We ran PET-OMat-S (machine-learned potential) on Sn3Si11 (I-4m2) and found that its E_f is 0.1 eV/atom. We ran HSE on tetragonal Li2InGaTe4 (lithium indium gallium telluride) (I-4, tetragonal) and found that its E_f is -0.8 eV/atom. We ran RPA@r2SCAN on tetragonal ZrAuAl2 intermetallic (P4/mmm, tetragonal) and found that its E_f is -0.6 eV/atom. When tetragonal W2CuAl5 intermetallic (P4/mmm, tetragonal) is calculated with LDA, the E_f is -0.2 eV/atom.